formula  system  theory  remark  thermochemical threshold E_th(0 K) [eV]
gas-phase ion-pair formation e⁻ + n-C4F9 → C2F5⁻ + C2F4⁺ + e⁻  parent molecule: nonafluorobutyl radical  B2GP-PLYP-D3(BJ)//ωB97X-D3(BJ)  not checked against measurements  9.60